rev-vdW-DF2 predicts that the reaction CH3CHC(O)CHCCHC* + O* → CH2CHC(O)CHCCHC* + OH* on Ru(0001) (remark: this method missed its lab check) has a reaction barrier referenced to the separately adsorbed reactants of 1.34 eV.
rev-vdW-DF2 predicts that the step HCOOH* + F* → HCOO* + HF* on Mo(110) with a preadsorbed F coverage of 7.1 nm⁻² (periodic surface cell of 1.12 square nanometres) (remark: this method missed its lab check on clean surfaces' barriers; the layer rearranges into a higher form than its reference, and a lower one may exist) has a reaction barrier referenced to the separately adsorbed reactants of 0.40 eV and a change in apparent activation energy relative to the clean surface, both measured from the gas phase of 0.68 eV.
r2SCAN+rVV10//rev-vdW-DF2 gives the reaction CCHCHCCHO* + O* → CCHCHCCO* + OH* on the Rh(211) surface (remark: the same calculation in rev-vdW-DF2 missed its lab check; the slab's lower magnetic state isn't used) a reaction barrier referenced to the separately adsorbed reactants of 1.54 eV.